Simulation summary

Formula	Symmetry	System	experiment	Method	Remark	Result
La2Mn2Si2C	C2/m, monoclinic	-	-	r²SCAN	-	density 5.69 g cm⁻³; energy relative to the most stable decomposition products 30 meV per atom; crystal binding energy relative to isolated atoms 5.01 eV atom⁻¹; DOS(EF) 0.47 per eV per atom
V5Si3B	P63/mcm	-	-	r²SCAN	-	atomic volume 11.9 Å³ per atom
corundum (Al2O3)	-	(0001)-oriented surface	Al2O3 (R-3c): mean surface energy 1 J/m² (from equilibrium with liquid nickel, sessile drop)	r²SCAN+rVV10	-	E_surf 2.12 J/m^2
Li2TeI6	R-3, rhombohedral	-	-	r²SCAN+D4	-	density 4.68 g cm⁻³; energy relative to the most stable decomposition products -17 meV per atom
D022 HfAl3	I4/mmm, tetragonal	-	-	r²SCAN	-	density 6.33 g cm⁻³; energy relative to the most stable decomposition products 14 meV per atom; crystal binding energy relative to isolated atoms 4.71 eV atom⁻¹; DOS(EF) 0.29 per eV per atom
TbFeSi	P4/nmm, tetragonal	-	saturation moment per atom 1.37 μB (PbFCl type)	r²SCAN	4f moments left out	largest atom-resolved magnetic moment 2.36 μ_B; Js 0.00 T; Fermi-level spin polarization magnitude 0.00 %; min(E_non-FM) − EFM -35 meV per magnetic atom
Tb3NS3	Pnma	-	-	derived from HSE06, and from the study of doping limits (r²SCAN, against HSE06's band edges)	-	doping-limit window width 1.95 eV
Zr2TiN	P6_3/mmc, hexagonal	-	-	r²SCAN	-	bulk modulus 133 GPa
CsCl-type YSb	Pm-3m, cubic	(111)-oriented surface	-	r²SCAN+rVV10	perhaps lowered by a distortion	E_surf 0.67 J/m^2
Pr(CN2)F	Cmcm, orthorhombic	(010)-oriented surface	-	r²SCAN+rVV10	about 1.6 eV less on a face of like energy; 4f levels left out	semilocal electron affinity χ = E_vac − EC 3.49 eV; semilocal ionization energy 6.68 eV
TiRh2Sn2	Pmmn, orthorhombic	(100)-oriented surface	-	r²SCAN	-	work function 4.30 eV
CdIn16Ge7Te32	I-4, tetragonal	-	-	HSEsol	-	formation energy -0.24 eV atom⁻¹